DFT results

When V_Hf^0 (next to 2 C and 4 N) in tetragonal C1 Hf2 N1 [#123] (vs. pure elements, 32 atoms/cell) is calculated with PBEsol, the defect formation enthalpy ΔHf is 4.93 eV.

We ran LDA on V_Si^0 (site 5 of 6) in monoclinic ordered TiTa0.5Nb0.5Si4 [#8] (vs. pure elements, 24 atoms/cell) (remark: doubtful: it includes the strain energy of another functional's geometry) and found that its defect formation enthalpy ΔHf is 0.19 eV.

We ran PBEsol on F_i^0 in rhombohedral Cd1 F6 Pt1 [#148] (vs. pure elements, 32 atoms/cell) and found that its defect formation enthalpy ΔHf is 0.39 eV.

When Ta_i^0 in alpha-tantalum hemicarbide (27-site supercell, μ_C at the C-rich limit) is calculated with optB88-vdW (remark: doubtful: it includes the strain energy of another functional's geometry), the defect formation enthalpy ΔHf is 11.09 eV.

When V_Si^0 (site 3 of 3) in monoclinic ordered Ge1.5Si1.5N4 [#6] (vs. pure elements, 28 atoms/cell) is calculated with PBEsol (remark: doubtful: the cell, or its vacuum, may be too small for this result), the defect formation enthalpy ΔHf is 10.97 eV.

We ran PET-MAD-S 1.6 (machine-learned potential) on Ge_W^0 in orthorhombic Ge1 Si1 Ti1 W1 [#25] (vs. pure elements, 32 atoms/cell) and found that its defect formation enthalpy ΔHf is 0.62 eV.

We ran PBEsol on V_F^0 in cubic barium fluoride (24-site supercell, μ_Ba at the Ba-rich limit) (remark: doubtful: it includes the strain energy of another functional's geometry) and found that its defect formation enthalpy ΔHf is 0.53 eV.

We ran PBE+D3 on a neutral Al interstitial in AlAs [Pa-3] (32-atom cell, Al-rich) (remark: doubtful: it includes the strain energy of another functional's geometry) and found that its defect formation enthalpy ΔHf is 2.52 eV.

We ran r2SCAN on Mg_Zn^0 in monoclinic ordered Mg0.5Zn0.5O [#12] (vs. pure elements, 32 atoms/cell) (remark: doubtful: it includes the strain energy of another functional's geometry) and found that its defect formation enthalpy ΔHf is -2.92 eV.

We ran PBEsol on V_Si^0 in willemite-II silicon nitride (28-site supercell, μ_N at the N-rich limit) and found that its defect formation enthalpy ΔHf is 8.10 eV.

We ran r2SCAN on a neutral As vacancy (site 2 of 6) in GaAlAs2 [Cm] (36-atom cell, from the pure elements) and found that its defect formation enthalpy ΔHf is 4.26 eV.

When a neutral As-on-In antisite (site 1 of 2) in In2GaAlAs4 [R3m] (32-atom cell, from the pure elements) is calculated with PET-OMat-S (machine-learned potential), the defect formation enthalpy ΔHf is 1.33 eV.

When V_N^0 (next to 1 B) in rhombohedral Al1 B1 N2 [#160] (vs. pure elements, 28 atoms/cell) is calculated with PET-OMat-S (machine-learned potential), the defect formation enthalpy ΔHf is 3.44 eV.

We ran RPBE on O_i^0 in cubic ordered CsI0.75Br0.25 [#229] (vs. pure elements, 32 atoms/cell) (remark: doubtful: it includes the strain energy of another functional's geometry) and found that its defect formation enthalpy ΔHf is 0.61 eV.

When H_i^0 in monoclinic Al6 Nb1 Ti1 [#12] (vs. pure elements, 24 atoms/cell) is calculated with PBEsol, the defect formation enthalpy ΔHf is 0.04 eV.

When Se_S^0 (site 3 of 3) in trigonal ordered W0.5Mo0.5S1.5Se0.5 [#156] (vs. pure elements, 24 atoms/cell) is calculated with r²SCAN+rVV10 (remark: doubtful: it includes the strain energy of another functional's geometry), the defect formation enthalpy ΔHf is 0.53 eV.